Computed values

According to r²SCAN+rVV10, the reaction Y-O + NH3 → Y-NH2 + H-O of one molecule with one Y-O bond in amorphous-phase Y2Si2O7 (site: 2.3 Å Y–O bond (typical), attacked Y CN 7 (O), leaving O with 4 Y neighbours at 98°, 105° and 125° to the bond, empty glass before the molecule comes) (remark: a learned potential made the glass) has a Bader charge of the attacked Y of 2.22 e and a Bader charge of the leaving O of -1.41 e.